Calculated properties

Crystal, Symmetry, Case, Method, Remark, Result
near-interfacial V_O defect (neighbor substitution: 2 Hf → 2 Al) in the all-amorphous HfO2/InGa3Zn2O8 heterostructure, -, "0.2 Å deep in a-HfO2, measured from interface 1", HSE06, one site in one model; shallow levels aren't counted; a nearby site is lower; a lower state of another sort isn't counted, stable defect charge from VBM to CBM of amorphous InGa3Zn2O8 0.00 e
MgAlSi, "Pnma, no. 62", -, LAK, not checked against measurements, ballistic conductance per unit area across the (111) plane 0.553 ×10¹⁵ S/m²; average Sharvin conductance per unit area over all plane orientations 0.492 ×10¹⁵ S/m²
"the aqueous conversion of [In(C6H15NO3)(H2O)3]³⁺ (capped octahedral, singlet, ligand bound by 3 alcohol OH and 1 amine N, protonated at coordinated alcohol O ×3) to [In(C6H15NO3)(H2O)5]³⁺ (octahedral, singlet, ligand bound by 1 alcohol O, protonated at alcohol O ×2 and amine N)", -, "balanced by liquid water; ligand, in any protonation state: triethanolamine", LC-ωPBE-D3(BJ)/SMD//B3LYP-D4 with no outer waters, not checked against measurements, standard free energy change ΔG° at 25 °C 25.0 kJ mol⁻¹
an antiparallel bilayer of ZrSe2 sliding from AbC AcB to AbC BaC stacking, -, "under a vertical pressure of 8 GPa, sites lettered from the bottom, anions in capitals", LDA, not checked against measurements, "fixed lattice constant (a = a_monolayer) 3.709 angstrom; change in the electrostatic potential jump, upper minus lower vacuum -216.8 mV; switchable 2D polarisation (half the magnitude of the change in vertical dipole per unit area) 0.960 pC/m; interlayer sliding barrier 55.51 meV per unit cell; area-normalised energy barrier to interlayer sliding 4.658 meV/Å^2; peak shear stress between the layers 1087 MPa"
tBuOH adsorbed on bare TiN(100), -, "coverage 0.86 per nm², intact", r²SCAN+rVV10, -, deformation energy of the substrate 0.06 eV; deformation energy of the adsorbate 0.04 eV; ΔE_int of the deformed adsorbate and slab -1.07 eV; nonlocal correlation contribution to the adsorption energy (dispersion) -0.39 eV
amorphous Al2O3 with 7.2 F per nm², -, surface Al atom (bonded to 2 F and 2 O; 1.0 Å below the surface's top heavy atom), HSE06 ΔSCF on r²SCAN+rVV10 geometries, "its lab check passed, but had no case like this; one small patch, and a learned potential made the glass; the surface is metastable, as it has a lower form", Al 2p3/2 binding energy shift relative to the substrate peak 0.00 eV
a bilayer of α-In2Se3 (fourfold side down) on α-In2Se3 (fourfold side up) sliding from AcBbA BcCaB to AcBbA CaAbC stacking, -, "under a vertical pressure of 0.5 GPa, sites lettered from the bottom, anions in capitals", rev-vdW-DF2, not checked against measurements, C11 component of the monolayer's 2D stiffness tensor 66.2 N/m; C12 component of the monolayer's 2D stiffness tensor 25.6 N/m
isolated system of one neutral scandium atom and one neutral xenon atom, -, most stable electronic state found within the spin-unrestricted approach, scalar-relativistic r²SCAN, -, twice the total spin projection (2S_z) at 1.4 Å 3; twice the total spin projection (2S_z) at 1.5 Å 1; twice the total spin projection (2S_z) at 1.6 Å 1; twice the total spin projection (2S_z) at 1.8 Å 1; twice the total spin projection (2S_z) at 2 Å 1
"one Al adatom on 4% biaxially tensile-strained free-standing monolayer 1H-MoS2 with two S vacancies, one on each face, as near as they can be", -, -, HSE06+rVV10 on r²SCAN+rVV10 geometries, not checked against measurements, "ΔE‡ for passage through the sheet, relative to the landing site 1.04 eV"
reaction Rh(EtCp)(CO)2(g) + 41/2 O3(g) → Rh(s) + 9 CO2(g) + 41/2 O2(g) + 9/2 H2O(g), -, -, RPBE//rev-vdW-DF2, "this method missed its lab check, putting depositions too far uphill", electronic reaction energy ΔEr -72.64 eV; Gibbs free energy of reaction at 200 °C and 1 bar partial pressure of each gas -80.68 eV; Gibbs free energy of reaction at 300 °C and 1 bar partial pressure of each gas -82.43 eV; Gibbs free energy of reaction at 400 °C and 1 bar partial pressure of each gas -84.14 eV
WCl3, "R-3, no. 148", -, optB88-vdW//rev-vdW-DF2, has imaginary modes; open d shells are described poorly without a U; on a k-mesh that can miss the band edges, theoretical electronic band gap 0.00 eV
monoclinic HfO2, -, "Na_Hf defect, charge state -3", r2SCAN, -, "average Bader charge of 2 O atoms 2.2 Å from the defect center -1.26 e; Bader charge on a single O atom at 2.3 Å from the defect centre, the lower of 2 distinct values there -1.33 e; partial charge q from Bader analysis of one O atom 2.3 Å away from the defect center, the higher in signed value of 2 types there -1.26 e; average Bader charge of 3 O atoms 2.4 Å from the defect center -1.33 e; Bader atomic charge at a single Hf site (distance to defect centre: 3.2 Å) 2.63 e; Bader atomic charge at a single Hf site (distance to defect centre: 3.3 Å) 2.65 e"
the reaction CoCl* + H* → Co* + HCl* on Co(0001), -, -, rev-vdW-DF2, "this method missed its lab check; probably too high; no saddle, and the path may rise further", peak energy of the proposed reaction pathway with respect to the separately adsorbed reactants 1.92 eV
reaction Al(C2H5)2(EtCp)* → Al(C2H5)(EtCp)* + C2H5* on Al/Ni-terminated NiAl(110), -, -, RPBE//rev-vdW-DF2, this method puts whole depositions too far uphill; a bond is so stretched that an adsorbate may be little more than its pieces, "reaction energy E_rxn, non-interacting separate adsorbates -0.23 eV"
amorphous indium-gallium oxide (3:1 In:Ga), -, "Ga atom (bonded to 4 O; 3.19 Å from the defect) at interstitial H (charge -1; as a hydroxyl; nearest metals In at 2.5 Å, In at 2.5 Å, In at 2.8 Å, In at 3.0 Å and In at 3.1 Å)", r2SCAN, "not checked against measurements; a learned potential made the glass; it may ionize in a larger cell; metals trap two of the electrons, and in HSE06 such forms are almost never as stable as charge +1; includes a lasting rearrangement of the glass; without the cell's charged background, about 0.2 eV higher per unit of positive charge; with the core hole its sign may differ", initial-state ΔBE(Ga 1s) vs. the Ga mean in the defect-free film 0.37 eV; defect-induced initial-state shift in the Ga 1s binding energy of the same atom -0.02 eV
P6_3mc ZnO with a substitutional Si_Zn concentration of 8.8×10²⁰ cm⁻³ (2.08% of Zn sites), -, "neutral dopants on a regular lattice, r2SCAN cell of the dopant-free crystal, SOC off", HSE06 on r²SCAN geometries, not checked against measurements, doping-induced valence band edge shift (aligned at the host cores) -0.029 eV; spectral weight retained by the valence band edge 86 %; VBM weight on Si 0.0 %; EC(doped) − EC(undoped) with the host cores aligned -0.248 eV; spectral weight retained by the conduction band edge 98 %; silicon character of the conduction band edge 0.7 %
gas-phase dissociative electron attachment e⁻ + CoCl2(NMe3) → CoCl2⁻ + NMe3, -, -, ωB97M-V//ωB97X-D3(BJ), not checked against measurements, 0 K thermochemical limit for the reaction -1.23 eV
breakdown of COH already adsorbed on Al-terminated Al3Ti(110) into OH* and adsorbed C, -, -, harmonic transition-state theory on r²SCAN+rVV10//rev-vdW-DF2, the same calculation in rev-vdW-DF2 missed its lab check on barriers, lg(k_fwd/s⁻¹) at 200 °C 8.8; lg(k_fwd/s⁻¹) at 300 °C 9.5; lg(k_fwd/s⁻¹) at 400 °C 10.0
bare W(110), -, "O atom (bonded to H and C, and to W of the surface; donating an H bond to O) of intact adsorbed hexafluoroacetylacetone (enol), coverage 0.88 per nm²", RPBE ΔSCF on r²SCAN+rVV10 geometries, "its lab check passed, but had no case like this", "O 1s core-level binding energy (CLBE, Fermi-level reference, aligned to one measured peak) 532.80 eV"
"Ru(0001), with a quarter layer of O in hcp hollows (2×2)", -, "band of the antisymmetric Ru-O stretch of O bonded to three Ru (8 modes per cell), computational cell 1.0 nm² in area", r²SCAN+rVV10, -, mean bond length ⟨r⟩ of the stretching bonds 2.004 angstrom; longitudinal interatomic force constant (Cartesian IFC) of the bond 8.8 eV/Å²
Au, Fm-3m, "free-standing 3.06 nm thick (110) film, 21 atomic layers", PBEsol on rescaled r²SCAN geometries, this method missed its lab check on elements' work functions, work function 5.05 eV
adlayer of SiH3 on Si-terminated IrSi(011) (axes b < a < c), -, slab area 1.57 × 10⁻¹⁴ cm² per cell, r²SCAN+rVV10//rev-vdW-DF2, not checked against measurements, "average formation energy per adsorbed species at 2.5 per square nanometre, relative to SiH4 and H2 in the gas phase -1.61 eV; average formation energy per adsorbed species at 3.8 per square nanometre, relative to SiH4 and H2 in the gas phase -1.51 eV; average formation energy per adsorbed species at 5.1 per square nanometre, relative to SiH4 and H2 in the gas phase -1.45 eV; average formation energy per adsorbed species at 7.6 per square nanometre, relative to SiH4 and H2 in the gas phase -1.01 eV; average formation energy per adsorbed species at 8.9 per square nanometre, relative to SiH4 and H2 in the gas phase -0.82 eV; average formation energy per adsorbed species at 10.2 per square nanometre, relative to SiH4 and H2 in the gas phase -0.67 eV"
beta-Si3N4, -, "C_Si–Ge_Si center, charge 0, atom: N with 1 C at 1.50 Å, 1 Si at 1.76 Å and 1 Ge at 1.84 Å, 1.5 Å from the defect", r2SCAN, -, ground-state partial charge on nitrogen from Bader analysis -1.61 e; N Bader charge variation ΔQ with respect to the perfect lattice 0.72 e
"amorphous WO3 slab with a surface OH density of 4.1 per nm², modeling the native oxide on tungsten", -, "inhibitor layer of acetic acid (bound by AcOH + OH* → C2H3O2* + H2O), 1.46 nm² of surface per supercell", ωB97M-V//r²SCAN+rVV10, r2SCAN+rVV10 missed its lab check on layers' densities and losses; another form might fill its gaps; one patch of a glass that a learned potential made, "full-layer coverage, until sites run out or further molecules gain over 0.5 eV less than the first 3.4 molecules per nm²"